Calculated properties

free pair of neutral iridium and platinum atoms, lowest electronic state identified by scalar-relativistic r²SCAN -> energy of the next electron configuration found above the lowest (1.1 Å apart) 0.40 eV, energy of the next electron configuration found above the lowest (1.2 Å apart) 0.16 eV, energy of the next electron configuration found above the lowest (1.3 Å apart) 0.67 eV, energy of the next electron configuration found above the lowest (1.4 Å apart) 0.57 eV, energy of the next electron configuration found above the lowest (1.5 Å apart) 0.16 eV, energy of the next electron configuration found above the lowest (1.6 Å apart) 0.17 eV
substitutional Zn on the Sn site in freestanding 1T-SnSe2 monolayer by HSE06 (remark: one charge is never the lowest in HSE06 (negative U); such values missed their lab check) -> transition level above valence band (0/-1) 1.63 eV, transition level below conduction band (0/-1) -0.10 eV, transition level relative to the vacuum level (0/-1) -4.95 eV
adsorbed Ir monomer at a type-B step (triangular microfacet) on Ru(0001) by PBEsol (remark: the same calculation in r2SCAN+rVV10 missed its lab check on metal adatoms) -> adsorption energy at the step's foot, from the free atom (negative if bound) -7.710 eV
OCH3-functionalized α-cristobalite SiO2(101) (4.9 groups/nm²), surface O atom (bonded to C and Si; 0.8 Å below the surface's top heavy atom; one of 4 alike) by r²SCAN ΔSCF on r²SCAN+rVV10 geometries (remark: its lab check passed, but had no case like this) -> core-level O 1s binding energy (from the vacuum level, calibrated to one measured line) 537.05 eV, core-level O 1s binding-energy shift (relative to the substrate's own line) 0.20 eV, initial-state part of the O 1s shift (relative to the substrate's own line) -0.07 eV, final-state (screening) part of the O 1s shift (relative to the substrate's own line) 0.27 eV
gas-phase reaction Nb(OMe)5 + NH3 → Nb(NH2)(OMe)4 + MeOH by ωB97M-V//PBE0-D3(BJ) (remark: not checked against measurements; the saddle lies below the separated products; the barrier from the reactants' complex may be much higher) -> activation enthalpy at 298 K (one step, from separated reactants) 12.4 kJ/mol, Gibbs energy of activation at 298 K and 1 bar (one step, from separated reactants) 62 kJ/mol, Gibbs energy of activation at 500 K and 1 bar (one step, from separated reactants) 96 kJ/mol, Gibbs energy of activation at 700 K and 1 bar (one step, from separated reactants) 129 kJ/mol
amorphous In-Ga-Zn-O (In:Ga:Zn = 4:2:3), O atom (bonded to 1 In and 2 Ga at 1.82 to 2.20 Å), melt-quench model no. 3, without defects by LAK on r²SCAN geometries (remark: such values missed their lab check; a learned potential made the glass) -> quadrupole coupling C_Q of ¹⁷O 4.71 MHz
free pair of neutral bromine and osmium atoms, lowest state found, referenced to the free atoms by scalar-relativistic Hartree-Fock (remark: not checked against measurements; lacks spin-orbit coupling, which matters here) -> interaction energy (1.8 Å apart) 4.543 eV, interaction energy (2 Å apart) 0.473 eV, interaction energy (2.2 Å apart) -1.550 eV
clean RuAl(110) slab, Ta atom (bonded to 5 Cl, and to Al of the surface) of intact adsorbed TaCl5, θ = 1.00 nm⁻² by PBEsol ΔSCF on r²SCAN+rVV10 geometries (remark: not checked against measurements; at best metastable, as a reacted form is lower; less sure for a transition metal in a compound) -> core-level Ta 4f7/2 binding-energy shift (relative to Ta bonded to 5 Cl in gaseous TaCl5, after adding the adsorbate-free surface's work function) -4.28 eV
ZnO (space group P63mc), wurtzite structure, in tension along [2-1-10], other stresses relaxed by r²SCAN -> transverse strain (along [0001], at 15% tensile strain) -5.5 %, transverse strain (along [0001], at 17.5% tensile strain) -6.8 %, transverse strain (along [0001], at 18.8% tensile strain) -7.7 %, transverse strain (along [0001], at 20% tensile strain) -9.0 %
W single atom on suspended monolayer h-BN with a single V_B defect, at the saddle point for penetration through the sheet by r²SCAN+rVV10 -> deformation energy of the sheet 1.19 eV
sinoite (Si2ON2), Sr substituting for Si by r²SCAN with HSE06 band edges + a polaron self-interaction correction -> zero phonon line (electron capture at charge -1) 3.09 eV, relaxation energy (electron capture at charge -1) 1.25 eV, mean phonon energy (electron capture at charge -1) 87 meV, classical barrier to nonradiative capture (electron capture at charge -1) 0.68 eV, emission width at 300 K (electron capture at charge -1) 0.80 eV
(0001)-oriented wurtzite-type Al0.67Sc0.33N between Ru(0001) electrodes at zero bias, 6 cation layers thick, ordered alloy with zigzag minority-cation chains, hcp Ru strained to match the film, single domain, abrupt interfaces by r²SCAN+rVV10 (remark: not checked against measurements; the film is so thin that its interfaces distort its middle) -> out-of-plane electric field in the film (negative if it opposes the polarization) 4.0 MV/cm
amorphous In-Ga-Zn-O (In:Ga:Zn = 1:4:1), Ga atom (bonded to 4 O; 3.56 Å from the defect) at interstitial H (charge -1; as a hydroxyl; nearest metals Ga at 2.4 Å, Ga at 2.4 Å, Ga at 2.5 Å, In at 2.7 Å and In at 2.9 Å) by r²SCAN (remark: not checked against measurements; a learned potential made the glass; metals trap two of the electrons, and in HSE06 such forms are almost never as stable as charge +1; includes a lasting rearrangement of the glass; without the cell's charged background, about 0.2 eV higher per unit of positive charge; with the core hole its sign may differ) -> initial-state Ga 1s binding-energy shift (relative to its element's mean in the defect-free film) 0.06 eV, initial-state Ga 1s binding-energy shift (relative to the same atom without the defect) -0.18 eV
AlN, Hf substituting for Al, net charge +1 e by r²SCAN (remark: such values missed their lab check, which had only other elements) -> initial-state Al 2p binding-energy shift from the perfect crystal (mean over 3 atoms 3.1 Å from the defect's centre) 0.58 eV, initial-state Al 2p binding-energy shift from the perfect crystal (mean over 6 atoms 3.2 Å from the defect's centre, the lower in value of 2 sorts there) 0.52 eV, initial-state Al 2p binding-energy shift from the perfect crystal (one atom 3.2 Å from the defect's centre, the higher in value of 2 sorts there) 0.57 eV, initial-state Al 2p binding-energy shift from the perfect crystal (one atom 4.9 Å from the defect's centre) 0.60 eV
L12 MgAg3, r2SCAN-optimized geometry by r²SCAN -> ballistic conductance per area (across the (001) plane) 0.834 ×10¹⁵ S/m², ballistic conductance per area (across the (110) plane) 0.899 ×10¹⁵ S/m², ballistic conductance per area (across the (111) plane) 0.880 ×10¹⁵ S/m²
Ge, interstitial Cu atom, charge state +1, free-carrier scattering neglected, defect concentration 1 × 10²⁰ cm⁻³ by HSE06 (partly with r²SCAN force constants) + T-matrix and Boltzmann transport (remark: the same calculation in r2SCAN missed its lab check on dopants that give free carriers; rough, as an atom is too loosely held to be harmonic; rough, as it relaxed to another structure than r2SCAN's; that move may be an artifact of one k-point) -> reduction of the lattice thermal conductivity at 300 K 43 %, added thermal resistivity at 300 K 11 m K/kW